Q: What does rev-vdW-DF2//r²SCAN+rVV10 give for SiMe3(NMe2) adsorbed on amorphous SiO2 with 2.1 OSiMe3 and 2.1 OH per nm² (undissociated, 0.69 molecules/nm²) (remark: not checked against measurements; one small patch, and a learned potential made the glass; the surface is metastable, as it has a lower form)?
A: The electronic adsorption energy ΔE<sub>ads</sub>, exothermic negative is -0.45 eV.